{"compound": "amorphous HfO2 with 6.7 OH per nm²", "system": "reaction [C6H6N]* + Hf(OtBu)4 → OtBu* + [C6H6N]Hf(OtBu)3 (Hf(OtBu)4 = tetrakis(tert-butoxo)hafnium) at a full inhibitor layer of aniline (bound by aniline + OH* → C6H6N* + H2O; 4.2 per nm²), less one molecule per cell,, 1.19 nm² cell", "method": "ωB97M-V//r2SCAN+rVV10", "remark": "not checked against measurements; an unconfirmed saddle; one patch of a glass that a learned potential made", "apparent activation energy relative to the separated reactants [eV]": 0.15}
{"compound": "TaN", "space_group": "P-6m2", "system": "Ni migration by the interstitial mechanism", "method": "PBEsol on r2SCAN geometries", "remark": "not checked against measurements", "E_m in the (001) plane [eV]": 4.29, "upper bound on the 3D migration barrier [eV]": 4.77, "formation energy of the highest transition state for Ni migration, referenced to bulk Ni [eV]": 10.59}